Computed values

MnMoO4 (Pnma, No. 62) by r2SCAN => bulk modulus 52 GPa